DFT results

cubic nickel gallium boride (Ni$_{21}$Ga$_2$B$_6$) in Fm-3m by r2SCAN => magnetization M 0.07 Bohr magnetons per atom
tetragonal Mg$_2$Zr$_2$Ti intermetallic in I4/mmm by r2SCAN => magnetization M 0.00 Bohr magnetons per atom
orthorhombic rhodium silicide (Rh$_5$Si$_3$) in Pbam by r2SCAN => magnetization M 0.00 Bohr magnetons per atom
orthorhombic scandium selenide (ScSe$_3$) in Cmcm by optB86b-vdW => magnetization M 0.00 Bohr magnetons per atom